First-principles data

According to LDA on r2SCAN+rVV10 geometries, a short-circuited Pt(111)/wurtzite Al₀.₆₇Sc₀.₃₃N(0001)/Pt(111) capacitor (8 cation planes thick, ordered alloy with zigzag chains of the rarer cation, fcc Pt strained to fit the film, abrupt single-domain model, with 2/3 N added for each outermost cation at its top interface) (remark: not checked against measurements; an electrode reconstructed) has a change in mean electron barrier of both interfaces on polarization reversal (Pup − P_down) of -0.20 eV and a Eup − E_down per unit area of -0.67 J m-2.

At the PBEsol ΔSCF on r2SCAN+rVV10 geometries level, a Cl atom (in ClGe; bonded to Ge) of reacted GeCl4 (split into ClGe (on Ru) and 3 × Cl (on Ru)) on pristine Ru(0001) (coverage 0.99 per nm²) (remark: its lab check passed, but had no case like this; other products may be lower; a charge-transfer final state, so the main line may lie higher) shows a Cl 2p3/2 BE (vs. EF, one-point calibration to experiment) of 198.31 eV.

At the scalar-relativistic LDA level, an isolated neutral P–V atom pair (lowest electronic state found, relative to the separate atoms) (remark: not checked against measurements) shows an interaction energy at a separation of 0.45 Å of 994.1 eV, an interaction energy at a separation of 0.5 Å of 739.7 eV, an interaction energy at a separation of 0.6 Å of 438.7 eV, an interaction energy at a separation of 0.7 Å of 279.3 eV, an interaction energy at a separation of 0.8 Å of 173.8 eV and an interaction energy at a separation of 0.9 Å of 104.5 eV.

According to PBEsol on r2SCAN geometries, Be at an Ta site in a-TaN (mean over sites) (remark: not checked against measurements; a learned potential made the glass; some hops don't start from their lowest state; some hops differ from the host atom's; only 2 sites gave a value; sites were chosen for an easy hop of the host's atom) has a solute–vacancy binding energy for an adjacent Ta vacancy (positive = attraction) of 0.24 eV and an activation energy of the vacancy hop relative to that of Ta itself (difference in barriers minus vacancy binding) of -1.07 eV.

According to HSE06-D3(BJ)//r2SCAN+rVV10, bis(tert-butylimido)bis(dimethylamido)molybdenum adsorbed on a full inhibitor layer of acetylacetone (enol) (bound by Hacac + OH* → C5H7O2* + H2O; 3.6 per nm²) on amorphous Al₂O₃ surface with an OH density of 7.2 nm⁻² (1.11 nm² cell) (remark: not checked against measurements; crowded by its periodic images; one patch of a glass that a learned potential made; the slab has a lower form) has a ΔE_ads for the molecularly adsorbed state (negative = stable) of -0.84 eV.

According to ωB97M-V//r2SCAN+rVV10, HCl adsorbed on bare tetragonal SrTiO3(001), TiO2-ended (coverage 0.83 per nm², intact) (remark: not checked against measurements; the real surface's reconstruction is left out; at best metastable, as a reacted form is lower in r2SCAN+rVV10) has an electronic adsorption energy ΔE_ads, exothermic negative of -0.20 eV.

According to HSE06 ΔSCF on r2SCAN+rVV10 geometries, a C atom (in a molecule with no bond to the surface; bonded to 3 H and Hf) of intact adsorbed Hf(MeCp)2Me(OMe) on amorphous SiO2 with 4.1 Si-CH3 per nm² (coverage 0.69 per nm²) (remark: not checked against measurements; one small patch, and a learned potential made the glass) has a core-level C 1s binding-energy shift (relative to C bonded to 3 H and Hf in gaseous Hf(MeCp)2Me(OMe)) of -0.71 eV.

At the LAK on r2SCAN geometries level, an H atom (neighbours Ga at 1.73 Å (which has 3 O), Zn at 1.73 Å (4 O); nearest O at 2.61 and 2.62 Å) at an O vacancy holding one H (charge 0; as H on metal; the missing O was bonded to 2 Ga and 1 Zn; nearest metals Ga at 1.8 Å, Zn at 2.0 Å, Ga at 2.4 Å, Zn at 2.5 Å and Zn at 3.1 Å) in amorphous 1:3:6 indium-gallium-zinc oxide (remark: a learned potential made the glass; it may ionize in a larger cell; this form is never the stable one in HSE06) shows a s contribution to the local spin moment in the PAW sphere of 0.037 electrons.

At the scalar-relativistic r2SCAN level, an isolated neutral O–Te atom pair (lowest electronic state found, spin-unrestricted) shows a net number of unpaired electrons at 0.2 Å of 0.00, a net number of unpaired electrons at 0.25 Å of 0.00, a net number of unpaired electrons at 0.3 Å of 0.00, a net number of unpaired electrons at 0.35 Å of 0.00, a net number of unpaired electrons at 0.4 Å of 0.00 and a net number of unpaired electrons at 0.45 Å of 2.

According to r2SCAN+rVV10, α-PbO2-type TiO2 with 1 Zn for Ti and 1 W for Ti in 8 formula units (lowest arrangement found, stress-free) (remark: this method missed its lab check; these methods wrongly put other TiO2 phases below rutile; the α-PbO2-type cell's phonons weren't tested) has a relative phase energy E − E(rutile) of -31.3 meV per formula unit.

According to transition-state theory on optB88-vdW//r2SCAN+rVV10, the reaction C4H10N* → C4H9N + H* at a full inhibitor layer of butylamine (bound by BuNH2 → C4H10N* + ½ H2; 5.9 per nm²) on bare Mo(110) surface (1.54 nm² cell) (remark: r2SCAN+rVV10 missed its lab check on layers' densities and losses) has an Arrhenius activation energy for desorption of the gaseous product at 250 °C of 2.00 eV and a log10 of the desorption rate constant of the gaseous product in s⁻¹ at 250 °C of 0.1.

According to r2SCAN meta-GGA, an In atom (neighbours O at 2.05, 2.16, 2.16, 2.21 and 2.38 Å; nearest metal Zn at 3.19 Å; 2.38 Å from the defect) at an O vacancy (charge +2; the missing O was bonded to 3 In and 1 Ga; nearest metals In at 2.0 Å, In at 2.4 Å, In at 2.7 Å, Ga at 2.9 Å and In at 3.2 Å) in amorphous 4:2:3 indium-gallium-zinc oxide (remark: such values missed their lab check, which had only other elements; a learned potential made the glass; the sign means little, as η is near 1) has an indium-115 quadrupolar coupling C_Q of -277 MHz and an EFG tensor asymmetry of 0.92.

According to r2SCAN with spin–orbit coupling, Cu1 Ni1 Sb2 (P3̄m1, trigonal) (r2SCAN structure) has a ballistic conductance per unit area across the (0001) plane of 0.549 ×10¹⁵ S/m², a ballistic conductance per unit area across the (101̄0) plane of 0.677 ×10¹⁵ S/m², a ballistic conductance per unit area across the (112̄0) plane of 0.688 ×10¹⁵ S/m² and a ballistic conductance per unit area across the (101̄1) plane of 0.622 ×10¹⁵ S/m².

At the PBE0-D3(BJ)/SMD//B3LYP-D4 with no outer waters level, the aqueous conversion of [Ni(C2H4NO2)(H2O)4]⁺ (octahedral, triplet, ligand bound by 1 O on N and 1 carbonyl O, protonated at amide N) to [Ni(C2H4NO2)(H2O)5]⁺ (octahedral, triplet, ligand bound by 1 carbonyl O, protonated at amide N) (balanced by liquid water; ligand, in any protonation state: acetohydroxamate) (remark: not checked against measurements; a structure keeps a stray imaginary mode) shows a standard Gibbs energy difference (products − reactants) at 25 °C of 26.2 kJ mol⁻¹.

According to DFT-LDA, TiO₂:Sr,H (rutile, 1 Sr_Ti + 2 H_i in 8 f.u.) (lowest arrangement found, stress-free, space group Cm, the ideal rutile cell's axes a ≤ b) (remark: the same calculation in PBEsol on the r2SCAN+rVV10 structure missed its lab check; the rutile cell is partly reconstructed; one mode may be slightly unstable) has an optical dielectric constant ε_opt (E ∥ a) of 5.87, a clamped-ion permittivity along the b axis of 6.24 and an optical-frequency dielectric constant for E ∥ c of 6.41.

According to RPBE + harmonic transition-state theory on rescaled r2SCAN geometries and vibrations, H hopping between interstitial positions in Ta (tantalum metal) (Im3̄m, cubic) (no tunneling, under 1 bar of H2, as if the solution stayed dilute and no compound formed) (remark: the same calculation in r2SCAN missed its lab check on activation energies; beyond the dilute limit, so only a formal value) has a common logarithm of the permeability coefficient in atoms per metre per second at 100 °C of 19.8, a common logarithm of the permeability coefficient in atoms per metre per second at 400 °C of 19.5 and a common logarithm of the permeability coefficient in atoms per metre per second at 800 °C of 19.4.